CdI2-type vanadium diiodide (+3% axial strain along [1-100] at fixed cross-section) was studied in r²SCAN+rVV10, where its theoretical band gap equals 1.93 eV.

Within PET-OMat-S (machine-learned potential), ZnGaSn in Fmmm (remark: doubtful: it relaxed to a cell whose proportions differ from the given one's by over 8%) is found to have a formation energy of 0.06 eV/atom.

MnSnBr6 in R-3 was studied in PET-OMat-S (machine-learned potential), where its volume equals 30.4 Å³/atom.

Within LDA, In2AlBSb4 in Amm2 (remark: doubtful: it includes the strain energy of another functional's geometry) is found to have a formation energy of 0.18 eV/atom.

Within PBEsol, InAlB2N4 in I-42m is found to have a shear modulus (Hill average) of 141.3 GPa, a Young's modulus (Hill average) of 354.4 GPa, an elastic constant C11 of 353.8 GPa, an elastic constant C12 of 176.3 GPa and an elastic constant C13 of 165.0 GPa.

Within CHGNet 0.3.0 (machine-learned potential), TiTa2Nb3 in P4/mmm is found to have a volume of 18.2 Å³/atom.

HfTiCSi in Pmn21 was studied in HSE06 (remark: doubtful: it includes the strain energy of another functional's geometry), where its formation energy equals -0.51 eV/atom.

Ge4Si in C2/m was studied in HSE06, where its theoretical band gap equals 0.98 eV. In experiments on Ge0.8Si0.2 (alloy, Fd-3m), the band gap is 0.86 eV (single crystal).